Computed values

formula & system & theory & remark & result \\
\hline
SiMe3Cl adsorbed on fluorinated anatase TiO2(001), with 4.7 terminal F per nm² & coverage 0.78 per nm², intact & ωB97M-V//r2SCAN+rVV10 & not checked against measurements; the real surface's reconstruction is left out; at best metastable, as a reacted form is lower in r2SCAN+rVV10 & adsorption energy (negative if bound) -0.54 eV \\
GaF3(01-12) at its fivefold site & reaction Ga* + 3 F* + CH3CN(g) → Ga vacancy + GaF3(CH3CN)(g) at a top Ga atom (originally bonded to 5 F), 2.01 nm² cell & RPBE//r2SCAN+rVV10 & not checked against measurements & overall reaction energy per atom removed 1.41 eV \\
hydroxylated wz-ZnO(0001) (5.6 μ-OH nm⁻²) & surface Zn atom (bonded to 3 O, and to O of the adsorbate; 1.2 Å below the adsorbate-free surface's top heavy atom; one of 2 alike) beside intact adsorbed HCOOH, coverage 0.92 per nm² & PBEsol ΔSCF on r2SCAN+rVV10 geometries & the slab has an unscreened polarization field; the slab's own field lowers the top's lines by roughly 0.2 eV against the substrate's; its calibration, in a metal, may not carry over; at best metastable, as a reacted form is lower; a bond of the surface opens & core-level Zn 2p3/2 binding energy (from the vacuum level of the adsorbate-free surface, calibrated to one measured line) 1024.29 eV \\
a-InGaZnO$_{4}$ surface at a coverage of 6.9 OH/nm² & band of the O-H stretch of hydrogen-bonded OH bonded to Al and In (one mode per cell) at the reacting site before the step O-AlCl2* + H2O → O-AlCl(OH)* + HCl (earlier: AlCl3 monomer binds at O-H and loses Cl as HCl), 1.2 nm² cell & rev-vdW-DF2 & not checked against measurements; one small patch, and a learned potential made the glass & infrared intensity (per cell, field normal to the surface) 180 km/mol \\